{"formula": "GaAlN2", "case": "(11-20) film, about 8 Å thick, with Sc for the outermost Ga", "xc": "RPBE", "electron affinity χ [eV]": 1.9}
{"formula": "InAs", "case": "(110) film, about 9 Å thick, with N for the outermost As", "xc": "PBEsol", "electron affinity χ [eV]": 4.7}
{"formula": "As4Ga5Sb (11-20) surface", "sg": "R3m, no. 160", "case": "thickness t = 6.2 Å", "xc": "PBE", "average nearest-neighbor distance [Å]": 2.501, "slab thickness between the outermost nuclei [Å]": 5.002, "minimum interatomic distance [Å]": 2.463}
{"formula": "SnGeBr2I2", "sg": "P2/m", "case": "Sb substituting for Sn, 1 in 4", "xc": "r2SCAN", "remark": "doubtful: it includes the strain energy of another functional's geometry", "energy of substitution [eV]": 1.9}